First-principles data

| compound | symmetry | system | method | remark | density of states within about 0.2 eV of the Fermi level [states/eV per atom] |
|---|---|---|---|---|---|
| Cu5Au (010) surface | Cmmm | 11.0 Å film | r²SCAN | doubtful | 0.274 |